1. vacuum-separated ZrO2 (001) slab containing 6 cation layers and constructed from the monoclinic structure (space group P21/c), 2×1, no adsorbates, 1 Nb_Zr + 1 N_O / 54 Å², dopants in the outermost cation layer: r²SCAN on r²SCAN+rVV10 geometries (remark: the same calculation in r2SCAN+rVV10 missed its lab check) segregation energy relative to the film centre, negative if favourable -0.728 eV per Nb